First-principles data

Crystal  Symmetry  Case  Theory  Remark  Result
Ir(111) + 1/4 ML O (fcc hollows, 2×2)  -  band of the C-H stretch of CH bonded to two C and Ir (the higher in wavenumber of 2 such; 4 modes per cell) at the reacting site after the step RuCp2 → Ru(C5H5)* + C5H5*, simulation cell of 1.0 nm²  r2SCAN+rVV10  such values missed their lab check in r2SCAN+rVV10; the product may have lower forms  harmonic band position averaged over modes with intensities as weights 3188 cm^-1; 0→1 transition wavenumber (Morse oscillator estimate) 3058 cm^-1; harmonic wavenumber after deuteration (H → D) 2360 cm^-1
TaF₅/NH-terminated TiN(111), NH filling the next N layer  -  associative (non-dissociative) adsorption at 1.08 nm⁻²  rev-vdW-DF2  not checked against measurements; an idealized termination; counts from the monomer, though the vapour can be largely dimers  ΔE_ads (negative means binding) -1.09 eV
monoclinic gallium oxide  -  lithium interstitial defect neighboring carbon replacing oxygen, charge 0, spin 1/2, on the O site with 4 Ga at a mean 2.01 Å, about C1 symmetry, nucleus: Ga with 3 O at 1.82 to 1.94 Å, 1 C at 1.92 Å and 1 Li at 2.33 Å, 1.92 Å from the atom with the most spin  PBEsol on HSE06 geometries  this charge is never the stable one; the sign means little, as η is near 1  ⁶⁹Ga quadrupole coupling constant 36.5 MHz
aqueous cleavage of the Si-N bond of Si(OSi(OH)3)(OH)2-NHSiH3 (a cluster model of nitride with silica on it) by OH⁻ with N(CH3)4⁺  -  extra explicit H2O: 3, etchant: 1 mol/L, preassociated, mechanism: associative  LC-ωPBE-D3(BJ)/SMD//B3LYP-D4  this method missed its lab check  Gibbs energy change ΔG for forming the prereaction complex from the separated reactants at 25 °C -31.9 kJ mol⁻¹; Gibbs free energy of the first transition state (Si-O bond formation and H transfer) relative to the separated reactants at 25 °C 14.5 kJ mol⁻¹; G(first intermediate, adduct) − G(separated reactants) at 25 °C -4.9 kJ mol⁻¹; TS2 free energy referenced to the free reactants (H-transfer step, T = 25 °C) 18.6 kJ mol⁻¹; Gibbs energy ΔG of the 2nd intermediate (addition complex) relative to the infinitely separated reactants at 25 °C -3.9 kJ mol⁻¹; Gibbs energy ΔG of the post-reactive complex relative to the reactants at infinite separation (25 °C) -58.5 kJ mol⁻¹
amorphous Si₂N₂O surface carrying 1.7 × 10¹⁴ NH₂, 3.4 × 10¹⁴ OH and 3.4 × 10¹⁴ NH per cm²  -  band of the antisymmetric Si-N stretch of NH bonded to two Si (mixed with the Si-N stretch of NH2 bonded to Si; 3 modes per cell), simulation cell of 1.2 nm²  r2SCAN+rVV10  such values missed their lab check in r2SCAN+rVV10; one small patch, and a learned potential made the glass  harmonic vibrational frequency of the band's lowest mode 875 cm^-1; upper end of the band's harmonic frequency range 923 cm^-1; band position in the harmonic approximation with the electric vector perpendicular to the surface 916 cm^-1; band position (harmonic, electric vector parallel to the surface) 898 cm^-1
niobium trialuminide  I4/mmm, #139  D022 structure, uniaxial tension along [001] at a constant hydrostatic pressure of 4 GPa, all other stress components relaxed, stress and strain measured from the hydrostatic state  GGA-PBEsol  past the first instability in r2SCAN  true tensile stress σ at ε = 17.5% 32.7 GPa; true tensile stress σ at ε = 20% 34.4 GPa; true tensile stress σ at ε = 22.5% 35.4 GPa; true tensile stress σ at ε = 25% 35.9 GPa; true tensile stress σ at ε = 27.5% 35.9 GPa; true tensile stress σ at ε = 30% 35.6 GPa
α-cristobalite SiO₂ (101) with silanol number αOH = 4.9 nm⁻² (single silanols)  -  C atom (in a molecule with no bond to the surface; bonded to 2 H, N and C; one of 2 alike) of intact adsorbed SiH3(NEt2), adsorbed at a surface density of 0.61 × 10¹⁴ per cm²  r2SCAN ΔSCF on r2SCAN+rVV10 geometries  its lab check passed, but had no case like this  C 1s BE (vs. E_vac of the adsorbate-free surface, one-point calibration to experiment) 291.15 eV
divanadium nitride  P-31m, #162  F trapped at a vacancy of V, F coordinated by 3 V and 1 N  r²SCAN  -  partial charge on fluorine from Bader analysis -0.78 e; Bader atomic volume of fluorine 9.4 Å^3
Cu monomer on Mo(110) with a quarter of the first-layer atoms replaced by Au  -  -  transition-state theory on PBEsol  not checked against measurements; the added element's arrangement is assumed; the prefactor is assumed, and may be tenfold off  per-path rate constant for hopping in the lowest-barrier direction at 25 °C 1000 s⁻¹; per-path rate constant for hopping in the lowest-barrier direction at 100 °C 120000 s⁻¹; per-path rate constant for hopping in the lowest-barrier direction at 250 °C 2.9e+07 s⁻¹; per-path rate constant for hopping in the lowest-barrier direction at 400 °C 6.5e+08 s⁻¹
fluorinated monoclinic HfO₂(-111) surface (18.3 F/nm²)  -  surface O atom (bonded to 3 Hf; 4.7 Å below the adsorbate-free surface's top heavy atom; one of 2 alike) beside intact adsorbed AlCl3, adsorbed at a surface density of 0.76 × 10¹⁴ per cm²  HSE06 ΔSCF on r2SCAN+rVV10 geometries  its lab check passed, but had no case like this; the surface is metastable, as it has a lower form; a bond of the surface opens  O 1s BE (vs. E_vac of the adsorbate-free surface, one-point calibration to experiment) 537.56 eV; XPS chemical shift of O 1s from the substrate component -0.39 eV
the aqueous cleavage of the Si-N bond of Si(CH3)(OH)2-NHSiH3 (a cluster model of SiCN) by water (helped by NH3)  -  3 further explicit waters, etchant at 1 mol/L, associative path  PBE0-D3(BJ)/SMD//B3LYP-D4  this method missed its lab check; the change with temperature is unreliable; ωB97M-V's Si-N barriers are far below those from measured etch rates  log10(k_Eyring/s⁻¹) per bond at 80 °C with 1 mol/L etchant -0.1
beta-silicon nitride  -  vacancy on the nitrogen sublattice neighboring boron replacing silicon, at the N site with 3 Si neighbors (average distance 1.73 Å), spin moment 1 μB in the +1 charge state and 0 μB in the 0 charge state  HISS  one charge is never the lowest (negative U); such values missed their lab check  Eem for electron capture at q = +1 (vertical, if radiative) 3.45 eV; optical ionization energy (vertical) for hole detrapping from charge +1 3.17 eV
ZrO₂ with the monoclinic P21/c structure, Y acceptors on 12.5% of the cation sublattice, O-site vacancies (3.12%) providing charge compensation  -  polar-phase (001) in-plane lattice, ε∥ = 0%, this phase in its lowest-energy epitaxial orientation, single quasirandom Zr₂₈Y₄O₆₂ supercell  DFT-LDA  not checked against measurements  mean strain-clamped static permittivity, electronic plus ionic 18.9; static κ normal to the film at fixed strain, long axis out-of-plane, 2-fold axis in-plane 16.4; direction-averaged optical permittivity 5.12; lowest eigenvalue of the clamped static dielectric tensor 16.2; median principal value of the static relative permittivity tensor, constant strain 19.6; largest principal low-frequency dielectric constant, clamped (fixed strain) 20.7
amorphous InGaO_x (In/Ga = 3/1)  -  O atom (neighbours In at 2.12 Å (which has 5 O), In at 2.21 Å (5 O), In at 2.21 Å (6 O), In at 2.23 Å (6 O); 2.67 Å from the defect) at an O vacancy (charge 0; the missing O was bonded to 4 In; nearest metals In at 1.8 Å, In at 2.0 Å, In at 2.4 Å, In at 2.6 Å and In at 3.3 Å), broadened by 1 eV, energy scale aligned to the experimental peak of ZnO  r2SCAN with a full core hole  not checked against measurements; a learned potential made the glass; it may ionize in a larger cell  O K-edge absorption cross section at the 1st of 2 peaks 1.10 Mb; O K-edge absorption cross section at the 2nd of 2 peaks 0.88 Mb
amorphous indium gallium zinc oxide with an atomic ratio of In:Ga:Zn = 1:4:1  -  O atom (bonded to 1 In and 2 Ga at 1.86 to 2.13 Å), pristine structure from quench run 5  r²SCAN  such values missed their lab check; a learned potential made the glass  nuclear quadrupole coupling constant C_Q of ¹⁷O 5.28 MHz; EFG asymmetry parameter η 0.63
wurtzite AlN  P63mc  Na on Al's site, charge -1, spin 1/2, about Cs symmetry, nucleus: N with 4 Al at 1.88 to 1.90 Å, 2.83 Å from the atom with the most spin, mean of 2 alike  DD-PBE0 on HSE06 geometries  -  isotropic hyperfine parameter A_iso of ¹⁴N 3.55 MHz; ¹⁴N anisotropic hyperfine constant b (A∥ = a + 2b) 2.73 MHz; e²Qq/h (¹⁴N) -0.07 MHz; atomic spin population (Voronoi partitioning) 0.046 electrons
Si₂₈B₆P₄O₇₅ model of BPSG with three B and two P for every 14 Si  -  reaction B-O + CH3OH → B-OCH3 + H-O of one molecule with one B-O bond, search over bonds of this kind, lowest result  PBE0-D3(BJ) on r2SCAN+rVV10 geometries  the same calculation in r2SCAN+rVV10 missed its lab check on reaction energies; the glass is a bond-switching model  product-state energy with the free molecule plus empty glass as the zero of energy (negative = more stable) -0.90 eV
amorphous GaZnO_x (Ga/Zn = 1/2)  -  O atom (bonded to 2 Ga and 1 Zn; 3.92 Å from the defect) at interstitial H (charge -1; as a hydroxyl; nearest metals Zn at 2.4 Å, Zn at 2.5 Å, Zn at 2.6 Å, Zn at 2.6 Å and Ga at 3.2 Å)  HSE06 on r2SCAN geometries  such values missed their lab check; a learned potential made the glass; metals trap two of the electrons, and in HSE06 such forms are almost never as stable as charge +1; includes a lasting rearrangement of the glass  nuclear quadrupole coupling constant C_Q of ¹⁷O 5.93 MHz
bare GaN(10-10)  -  reacted Cl2 (split into Cl (on N) and Cl (on Ga)), coverage 1.01 per nm²  r2SCAN on r2SCAN+rVV10 geometries  other products may be lower  adsorbate-induced vacuum level shift relative to the adsorbate-free surface 0.54 eV
Mo(N(CH3)2)4 adsorbed on Si-terminated tetragonal MoSi2(112) precovered with 6.1 Cl per nm²  -  A = 1.65 nm²  rev-vdW-DF2  this method missed its lab check on clean surfaces; the surface itself rearranges; includes a transfer of charge that depends on the cell, and is probably overstated; an adsorbed state may be short-lived; the search may have missed a lower arrangement of the layer; may include a further rebuilding of the surface; the clean surface was searched harder than the layer; it binds differently on the clean surface  ΔΔE_ads vs. clean surface (positive = weaker binding) 1.31 eV
amorphous InGaZnO4 with 6.9 OH per nm²  -  surface Ga atom (bonded to 3 O, and to N of the adsorbate; 1.1 Å below the adsorbate-free surface's top heavy atom) beside the adsorbed product of the step O-Hf(NEtMe)3* + H2O → O-Hf(NEtMe)2(OH)* + HNEtMe (earlier: Hf(NEtMe)4 binds at O-H and loses NEtMe as HNEtMe), coverage 0.86 per nm²  r2SCAN on r2SCAN+rVV10 geometries  one small patch, and a learned potential made the glass; the surface is metastable, as it has a lower form; the product may have lower forms  net Bader charge of the gallium atom in the ground state 1.83 e; Bader charge of Ga with the core hole (hole charge included) 2.19 e
Al diffusion along the Σ19 (331)[1-10] symmetric tilt grain boundary in fcc Cu  -  -  GGA-PBEsol  the same calculation in r2SCAN missed its lab check  segregation energy, E_seg, with respect to the most stable bulk site in Cu (negative for attraction) -0.14 eV
aqueous cleavage of the Si-O bond of Si-OH at a bridgehead of the cage Si(OSiH2O)3SiH (a cluster model of SiO2) by acid hydrolysis with H3O⁺  -  3 additional explicit H₂O, etchant at 1 mol L⁻¹, associative reaction path  LC-ωPBE-D3(BJ)/SMD//B3LYP-D4  this method missed its lab check; in ωB97M-V/SMD it lies below a neighboring minimum, so is no barrier from that side; probably too high, as the hydronium must stay beside the bond  Gibbs free energy of the first transition state (Si-O bond formation and H transfer) relative to the separated reactants at 25 °C 79.3 kJ mol⁻¹; Gibbs free energy of TS2 (Si–O bond cleavage with H transfer) relative to the separated reactants at 25 °C 81.4 kJ mol⁻¹
a free-standing (001) film of 6 cation layers cut from θ (C2/m) Al2O3  -  indexed on a 11.8 × 2.9 × 5.6 Å cell, 2×1 cell, with 2 × (O replaced by 2 F) on each face per 34 Å² cell  r2SCAN on r2SCAN+rVV10 geometries  not checked against measurements  reaction energy relative to the bare film per O replaced by 2 F, consuming HF and releasing H₂O (negative if favorable) -3.050 eV
4H-silicon carbide  P6₃mc, #186  hydrogen interstitial defect neighboring phosphorus replacing carbon, at the h site of C, total magnetic moment 0 μ_B for q = +2 and 1 μ_B for q = +1, metastable configuration for q = +2  r²SCAN  one charge is never the lowest (negative U); the pair isn't bound at some charges; from an extrapolated curve; such values missed their lab check  E_rel (q = +1, from the q = +2 geometry) 1.59 eV
reaction Si2Cl6* → 2 SiCl3* on Co/Si-terminated CoSi(100) precovered with 1.9 (Cp) per nm²  -  A = 1.56 nm²  r2SCAN+rVV10//rev-vdW-DF2  the same calculation in rev-vdW-DF2 missed its lab check on clean surfaces' barriers; the barrier may be far too high, as the path may not begin at the reactant's lowest pose; the slab's lower magnetic state isn't used; the clean surface's value is doubtful; the clean surface's cell may differ in width  change in transition-state energy from the clean surface, with both energies relative to the gas 1.04 eV
gaseous WOCl4  -  name: tetrachlorooxotungsten  G0W0@ωB97X-D3(BJ)//ωB97X-D3(BJ)  not checked against measurements  electron binding energy of occupied level 13, numbered downward from the highest with degenerate levels taken together 30.0 eV
aluminum arsenide  F-43m, #216  recoiling Al atom, primary knock-on atom with 4 bonds to As, initial kinetic energy 10.9 eV, directed along [-1 1 0.2], 43° from head-on with a bonded neighbor, aimed 0.6 Å wide of the Al atom 4.0 Å ahead, one 144-atom simulation at 0 K  PBEsol on r2SCAN geometries  not checked against measurements  excess energy of the relaxed damaged cell over the undamaged cell 4.62 eV
4H-SiC (space group P6₃mc) with 1.56% of the Si atoms replaced by V (7.6×10²⁰ cm⁻³)  -  ordered array of neutral impurities on quasi-cubic (k) sites, 4 nearest-neighbor C, pure host's r2SCAN lattice, local symmetry C1h, spin-orbit coupling neglected  LAK on r2SCAN geometries  not checked against measurements; another form is close in energy, and other methods may prefer it; one dopant per cell can't show mixed charge states  host-band free-carrier density normalised to the dopant density 0.00
N vacancy near the Si₃N₄/polar-Al₀.₂₅Ga₀.₇₅N interfaces  -  2.3 Å into the amorphous Si3N4 from interface 2, the N face, (000-1), of Al0.25Ga0.75N against Si3N4, total charge +2, reaction: H in the N vacancy → the vacancy + H on a nearby anion  HISS  one path at one site in one model; not checked against measurements  reaction energy, ΔE 2.37 eV
A-type lanthanum oxide  -  vacancy on the lanthanum sublattice neighboring hafnium replacing lanthanum, lowest-energy configuration for each charge state  r²SCAN  not checked against measurements  relaxation volume in charge state 0 4.1 Å^3; dE_f/dε for biaxial strain in the (001) plane, tension positive, q = 0 -82 meV/%; strain derivative of the defect formation energy for uniaxial stress along [100] (tensile strain positive), charge state 0, minimum over defect orientations -22 meV/%; dE_f/dε for uniaxial stress ∥ [100] (ε > 0 in tension, q = 0, max. over orientations) -12 meV/%
amorphous Ga-Zn oxide (Ga:Zn = 2:1)  -  O atom (bonded to 2 Ga and 1 Zn at 1.83 to 1.93 Å) (the lower in coupling of 2 such), defect-free, quenched sample 8  HSE06 on r2SCAN geometries  such values missed their lab check; a learned potential made the glass  nuclear quadrupole coupling constant C_Q of ¹⁷O 4.89 MHz